DFT results

Crystal & Symmetry & System & Theory & Remark & Calculated band gap [eV] \\
\hline
CoAg$_2$SnTe$_4$ & I-42m & - & r2SCAN & not the ground state & 0.00 \\
Nb$_2$VAu$_9$ & P-3m1 & - & rVV10 & - & 0.00 \\
LaPd$_2$Ag$_3$ & P6/mmm & - & HSE06 & - & 0.00 \\
ordered Sn$_{0.5}$Ge$_{1.5}$O$_3$ & R3 & - & r2SCAN+rVV10 & - & 3.25 \\
Ca$_2$HfZrSb$_4$ & P2/m & - & HISS & - & 0.00 \\
CsRbPb2STe2 & Cm & +5.4% shear strain between [001] and [010] & r2SCANh & - & 1.50 \\
LaTe$_2$ & C2/m & +0.75% uniaxial strain along [100] & RS-DDH & - & 0.90 \\
TaNb2Mo5 & I4/mmm & -1.5% biaxial strain in the (001) plane & MS0 & - & 0.00 \\